DFT results

1. orthorhombic Mn1 O16 Ti7 (space group #25): r2SCAN (remark: the magnetic order is undecided) magnetic moment 0.12 μB per atom
2. SrCu2GeSe4 (space group Ama2): r2SCAN magnetic moment 0.00 μB per atom
3. Y7IrO12 (space group R-3): HSE06 magnetic moment 0.00 μB per atom
4. monoclinic Ba3 K1 Na5 O6 (space group #11): r2SCAN+rVV10 magnetic moment 0.00 μB per atom
5. hexagonal Ba3 Ca3 Ga2 Ir1 (space group #189): r2SCAN magnetic moment 0.00 μB per atom
6. orthorhombic Au3 Rh2 Zn3 (space group #51): r2SCAN magnetic moment 0.00 μB per atom
7. PbSnO4 (space group Pbcn): r2SCAN magnetic moment 0.00 μB per atom
8. Pr2Y3Pt2Bi (space group I-42m): r2SCAN (remark: 4f moments left out) magnetic moment 0.00 μB per atom
9. monoclinic Mg35 Se1 (space group #8): r2SCAN magnetic moment 0.00 μB per atom
10. rutile-type chromium dioxide: r2SCAN magnetic moment 0.67 μB per atom; vs measured: saturation moment per atom 0.67 μB (rutile, magnetization)
11. hexagonal Al2 Rh1 Zn1 (space group #186): r2SCAN magnetic moment 0.00 μB per atom
12. Sr4NiWO8 (space group Cmmm): r2SCAN magnetic moment 0.00 μB per atom
13. monoclinic As2 Ge1 O7 (space group #5): r2SCAN+rVV10 magnetic moment 0.00 μB per atom
14. WC-type ruthenium monoboride: PBEsol magnetic moment 0.00 μB per atom
15. monoclinic Ce2 Mo3 O12 (space group #15): r2SCAN (remark: the magnetic order is undecided) magnetic moment 0.12 μB per atom
16. tetragonal In1 O12 Te6 Ti15 Tl2 (space group #123): r2SCAN (remark: the magnetic order is undecided) magnetic moment 0.00 μB per atom
17. monoclinic Gd2 O6 Se1 (space group #15): r2SCAN magnetic moment 0.00 μB per atom
18. orthorhombic Al2 Be1 N4 Si1 (space group #33): r2SCAN magnetic moment 0.00 μB per atom
19. triclinic La1 Na1 O4 (space group #2): r2SCAN magnetic moment 0.00 μB per atom
20. rhombohedral Ge1 O3 Ti1 (space group #148): r2SCAN+U magnetic moment 0.00 μB per atom
21. Ag31Cu(SO4)8Te8 (space group R3): r2SCAN magnetic moment 0.00 μB per atom
22. monoclinic O32 Pd1 Sn8 Sr15 (space group #6): r2SCAN magnetic moment 0.00 μB per atom
23. hexagonal Hg1 O2 Pt1 (space group #194): r2SCAN+rVV10 magnetic moment 0.00 μB per atom
24. trigonal Hg13 Te2 (space group #164): r2SCAN+rVV10 magnetic moment 0.00 μB per atom